First-principles data

formula  system  functional  remark  result
HfO₂:(Sc,F) in the polar Pca2₁ phase, 12.5% cation-site Sc and 6.25% anion-site F  zero stress, one Hf₂₈Sc₄O₆₀F₄ special quasirandom structure (SQS)  LDA  not checked against measurements  calculated band gap Eg (counting any defect levels) 4.32 eV
zinc- and zirconium-codoped wurtzite AlN, with 16.7% and 16.7% of cation sites occupied, respectively  zero stress, one Al₃₂Zn₈Zr₈N₄₈ special quasirandom structure (SQS)  HSE06 on r²SCAN+rVV10 geometries  this method missed its lab check  calculated band gap Eg (counting any defect levels) 2.98 eV
polar Pca2₁ phase of ZrO₂ with 6.25 cat.% Sc and compensating vacancies on 1.56% of O sites  (001) film, equibiaxial strain -3%, one SQS realization, cell contents Zr₃₀Sc₂O₆₃  LDA  not checked against measurements  calculated band gap Eg (counting any defect levels) 3.33 eV
monoclinic (P21/c) Hf0.5Zr0.5O2 with Te on 12.5% of the cation sites  stress-free, one quasi-random Hf14Zr14Te4O64 cell  HSE06 on r²SCAN+rVV10 geometries  not checked against measurements  calculated band gap Eg (counting any defect levels) 4.05 eV
antipolar o-ZrO₂ (Pbca) with 6.25% Y cation substitution compensated by 1.56% vacancies on the O sublattice  in-plane lattice fixed to the polar phase's (001) plane at -1% biaxial strain, most stable orientation of this phase, one Zr₃₀Y₂O₆₃ special quasirandom structure  HSE06 on r²SCAN+rVV10 geometries  not checked against measurements  calculated band gap Eg (counting any defect levels) 4.92 eV
polar Pca2₁ phase of Hf₀.₅Zr₀.₅O₂ with 3.12 cat.% Ca and compensating vacancies on 1.56% of O sites  zero stress, one Zr₁₆Hf₁₅CaO₆₃ special quasirandom structure (SQS)  HSE06 on r²SCAN+rVV10 geometries  not checked against measurements  calculated band gap Eg (counting any defect levels) 5.11 eV
t-phase Hf₀.₅Zr₀.₅O₂ (P42/nmc) with 3.12% Ba (cation-site basis) and 1.56% compensating O vacancies (O-site basis)  in-plane lattice fixed to the polar phase's (111) plane at +1% biaxial strain, most stable orientation of this phase, one Zr₁₆Hf₁₅BaO₆₃ special quasirandom structure  r²SCAN+rVV10  not checked against measurements; the tetragonal cell is distorted, and is tetragonal only on average  calculated band gap Eg (counting any defect levels) 4.24 eV
t-phase ZrO₂ (P42/nmc) with 3.12% Ba (cation-site basis) and 1.56% compensating O vacancies (O-site basis)  zero stress, one Zr₃₁BaO₆₃ special quasirandom structure (SQS)  HSE06 on r²SCAN+rVV10 geometries  not checked against measurements  calculated band gap Eg (counting any defect levels) 5.53 eV
polar Pca2₁ phase of Hf₀.₅Zr₀.₅O₂ with 3.12 cat.% Pb and compensating vacancies on 1.56% of O sites  zero stress, one Zr₁₆Hf₁₅PbO₆₃ special quasirandom structure (SQS)  LDA  not checked against measurements  calculated band gap Eg (counting any defect levels) 3.03 eV
tetragonal (P42/nmc) HfO2 with Mg on 3.12% of the cation sites and compensating vacancies on 1.56% of the O sites  clamped to the polar phase's (111) plane at -1% biaxial strain, in its own lowest orientation, one quasi-random Hf31MgO63 cell  PBEsol  not checked against measurements; the tetragonal cell is distorted, and is tetragonal only on average  calculated band gap Eg (counting any defect levels) 4.29 eV
t-phase ZrO₂ (P42/nmc) with 6.25% Mn (cation-site basis) and 3.12% compensating O vacancies (O-site basis)  zero stress, one Zr₃₀Mn₂O₆₂ special quasirandom structure (SQS)  HSE06 on r²SCAN+rVV10 geometries  not checked against measurements  calculated band gap Eg (counting any defect levels) 3.98 eV
polar Pca2₁ phase of Hf₀.₅Zr₀.₅O₂ with 12.5 cat.% La and compensating vacancies on 3.12% of O sites  (111) film, equibiaxial strain +2%, one SQS realization, cell contents Hf₁₄Zr₁₄La₄O₆₂  r²SCAN+rVV10  not checked against measurements; the polar phase is strongly distorted  calculated band gap Eg (counting any defect levels) 4.28 eV
antipolar o-ZrO₂ (Pbca) with 3.12% Ca cation substitution compensated by 1.56% vacancies on the O sublattice  in-plane lattice fixed to the polar phase's (001) plane at +1% biaxial strain, most stable orientation of this phase, one Zr₃₁CaO₆₃ special quasirandom structure  HSE06 on r²SCAN+rVV10 geometries  not checked against measurements  calculated band gap Eg (counting any defect levels) 5.24 eV
perovskite CaTiO₃:La,N (1 La_Ca + 1 N_O per 8 f.u.)  stress-free P1 structure, lowest-energy arrangement identified  LDA  not checked against measurements  calculated band gap Eg 1.68 eV
monoclinic (P21/c) ZrO2 with Lu on 3.12% of the cation sites and Nb on 3.12% of the cation sites  stress-free, one quasi-random Zr30LuNbO64 cell  r²SCAN+rVV10  not checked against measurements  calculated band gap Eg (counting any defect levels) 3.51 eV
polar Pca2₁ phase of Hf₀.₇₅Zr₀.₂₅O₂ with 6.25 cat.% Sr and compensating vacancies on 3.12% of O sites  zero stress, one Hf₂₃Zr₇Sr₂O₆₂ special quasirandom structure (SQS)  PBEsol  not checked against measurements  calculated band gap Eg (counting any defect levels) 3.52 eV